interstitial hydrogen in amorphous InGaZnO4 quenched at 270 K/ps, mean over samples by DD-PBE0 (remark: a learned potential made the glass; not checked against measurements; some of its traps are shallow in r2SCAN, and may ionise in a larger cell) -> energy of the conduction band minimum relative to the (+1/-1) transition level, between each charge state's most favourable site -0.04 eV
nitrogen incorporated in place of oxygen in an amorphous oxide of In, Ga and Zn in the atomic ratio 2:3:1, on a host O site, original nearest neighbours Ga (1.95 Å), Ga (2.12 Å), In (2.13 Å) and In (2.30 Å) by HSE06 (relaxed in HSE06) (remark: a learned potential made the glass; not checked against measurements, and a related check on crystals missed; one site in one model) -> donor ionization energy (+1/0) 0.80 eV, charge-state transition level (0/-1) under the CBM 1.25 eV, charge-state transition level (+1/-1) referenced to the VBM 1.56 eV, charge-state transition level (+1/0) referenced to the VBM 1.79 eV, acceptor ionization energy (0/-1) 1.34 eV
an interstitial O2 molecule in amorphous Ga2O3, at a site beside a void where it rests at charge 0 as a triplet O2 molecule, with O bonded to no metal, and O bonded to no metal by HSE (remark: a learned potential made the glass; not checked against measurements, and a related check on crystals missed; one site in one model) -> charge-state transition level (0/-2) under the CBM 0.91 eV, charge-state transition level (0/-1) under the CBM 1.08 eV, charge-state transition level (-1/-2) under the CBM 0.75 eV
fluorine incorporated in place of oxygen in an amorphous oxide of In, Ga and Zn in the atomic ratio 2:2:1, at the oxygen site bound to gallium at 1.83 and 1.87 Å and to indium at 2.19 Å before defect formation by HISS (remark: a learned potential made the glass; not checked against measurements; one site in one model) -> charge-state transition level (+1/-1) under the CBM -0.36 eV
peroxide state of self-trapped holes (charge +2) in amorphous In-Ga oxide with cation ratio In:Ga = 3:1, on atoms within a few Å of an O site at the VBM, initially bonded to Ga (2.03 Å), In (2.08 Å) and In (2.08 Å) by HSE (remark: a learned potential made the glass; not checked against measurements, and a related check on crystals missed; one site in one model) -> charge-state transition level (+2/0) under the CBM 1.17 eV, charge-state transition level (+2/0) referenced to the VBM 1.08 eV
+2 charge state of the peroxide created when holes self-trap in amorphous 5:1:3 In-Ga-Zn oxide, on atoms near (within a few Å of) an O site of the highest valence state, which started with Zn bonds of 1.90, 1.94 and 1.95 Å and one In bond of 2.64 Å by HSE (remark: a learned potential made the glass; not checked against measurements, and a related check on crystals missed; one site in one model) -> charge-state transition level (+2/0) under the CBM 1.09 eV, charge-state transition level (+2/0) referenced to the VBM 1.05 eV
amorphous indium zinc oxide (In:Zn = 1:3 in atomic ratio) with interstitial oxygen, at a site where it rests at charge 0 as a peroxide ion, with O bonded to Zn at 2.08 Å, In at 2.27 Å, and O bonded to Zn at 2.02 Å, Zn at 2.02 Å, Zn at 2.05 Å by HSE (remark: a learned potential made the glass; not checked against measurements, and a related check on crystals missed; a single hole may be bound too weakly; one site in one model; includes a lasting rearrangement of the glass) -> charge-state transition level (0/-1) under the CBM 0.08 eV, charge-state transition level (-1/-2) under the CBM 1.15 eV, acceptor ionization energy (0/-1) 1.85 eV, charge-state transition level (-1/-2) referenced to the VBM 0.79 eV
peroxide state of self-trapped holes (charge +2) in amorphous In-Zn oxide with cation ratio In:Zn = 2:1, on atoms within a few angstroms of one oxygen site at the valence band top, originally bonded to indium at 2.02 and 2.03 Å and zinc at 2.34 Å by HSE06 (relaxed in HSE06) (remark: a learned potential made the glass; not checked against measurements, and a related check on crystals missed; one site in one model; includes a lasting rearrangement of the glass) -> charge-state transition level (+2/0) under the CBM 1.09 eV, charge-state transition level (+2/+1) under the CBM 0.82 eV, charge-state transition level (+2/0) referenced to the VBM 0.82 eV, charge-state transition level (+2/+1) referenced to the VBM 1.08 eV
nitrogen incorporated in place of oxygen in an amorphous oxide of In, Ga and Zn in the atomic ratio 1:2:1, site: O, original first shell: 3 Zn at 1.93/1.94/2.01 Å + 1 Ga at 2.02 Å by r²SCAN (remark: a learned potential made the glass; not checked against measurements, and a related check on crystals missed; the RPA puts such levels lower in energy; one site in one model) -> charge-state transition level (+1/-1) under the CBM 0.64 eV
O interstitial in amorphous In-Ga-Zn-O (In:Ga:Zn = 1:1:4), at a site where it rests at charge 0 as a peroxide ion, with O bonded to Zn at 1.94 Å, Zn at 1.94 Å, In at 2.54 Å, and O bonded to In at 2.12 Å, Zn at 2.21 Å by HSE (remark: a learned potential made the glass; not checked against measurements, and a related check on crystals missed; a single hole may be bound too weakly; one site in one model; a lower form of another sort isn't counted) -> charge-state transition level (0/-1) under the CBM 0.47 eV, charge-state transition level (-1/-2) under the CBM 1.49 eV, acceptor ionization energy (0/-1) 1.86 eV, charge-state transition level (-1/-2) referenced to the VBM 0.84 eV
substitutional F on the O site in amorphous In-Ga-O (In:Ga = 1:5), O site, originally CN = 3 with r(O–Ga) = 1.85, 1.87, 1.95 Å by DD-PBE0 (remark: a learned potential made the glass; not checked against measurements; one site in one model; may include the glass's own relaxation; the ion has left its site, so it's more like an interstitial near a neutral vacancy) -> charge-state transition level (+1/-1) under the CBM 0.10 eV
amorphous indium zinc oxide (In:Zn = 1:2 in atomic ratio) with interstitial oxygen, at a site where it rests at charge 0 as a peroxide ion, with O bonded to Zn at 1.95 Å, Zn at 2.30 Å, In at 2.31 Å, and O bonded to Zn at 1.93 Å, Zn at 2.11 Å, Zn at 2.41 Å by r²SCAN (remark: a learned potential made the glass; not checked against measurements, and a related check on crystals missed; a single hole may be bound too weakly; one site in one model) -> charge-state transition level (0/-1) under the CBM 0.32 eV, charge-state transition level (-1/-2) under the CBM 0.48 eV, acceptor ionization energy (0/-1) 0.62 eV, charge-state transition level (-1/-2) referenced to the VBM 0.45 eV